| crystal | symmetry | system | theory | result |
|---|---|---|---|---|
| AlS | No. 58 | - | r2SCAN | TD-DFT reflectivity R at λ = 58.4 nm 5.3 %; TD-DFT reflectivity R at λ = 30.4 nm 0.17 %; TD-DFT optical penetration depth δ<sub>p</sub> at λ = 58.4 nm 29.0 nm; TD-DFT optical penetration depth δ<sub>p</sub> at λ = 30.4 nm 426.7 nm |
| Cu3HfTa3O11 | R-3c | - | r2SCAN+U | density 8.44 g/cm^3; decomposition energy (negative if stable) 25 meV/atom |
| CeMgSbN | P4/nmm | (102) surface | r2SCAN | E<sub>vac</sub> − E<sub>F</sub> 3.6 eV |
| C<sub>3</sub>Fe<sub>2</sub>U<sub>2</sub> | No. 12 | - | r2SCAN | total magnetic moment per atom 0.0 μB per atom |